| formula | space group | system | functional | remark | result |
|---|---|---|---|---|---|
| bixbyite indium oxide | #206 | substitutional Cd on the In site, charge +1, spin 1, on the In site with 6 O at a mean 2.19 Å, about C2 symmetry, nucleus: In with 6 O at 2.13 to 2.22 Å, 4.33 Å from the atom with the most spin, mean of 2 alike | DD-PBE0 on HSE06 geometries | a lower, rearranged state exists | C_Q(¹¹⁵In) -108 MHz; atomic spin population (Voronoi partitioning) -0.001 electrons |
| InGaZnO4 | P2/m | N on O's site next to a vacancy of In, Ga and Zn ordered in rows, charge -1, spin 1/2, on the In site with 6 O at a mean 2.19 Å and the O site with 1 Ga and 3 In at a mean 2.15 Å, about C1 symmetry, nucleus: In with 5 O at 2.10 to 2.27 Å and 1 N at 2.23 Å, 2.23 Å from the atom with the most spin | hybrid DFT (HSE06) | this charge is never the stable one | C_Q(¹¹⁵In) -90.8 MHz; asymmetry parameter η 0.77; atomic spin population (Voronoi partitioning) -0.002 electrons; atomic s spin population ρ_s (PAW sphere) -0.005 electrons; net p-electron spin within the atom's projector augmented-wave sphere -0.003 electrons; atomic d spin population ρ_d (PAW sphere) 0.002 electrons |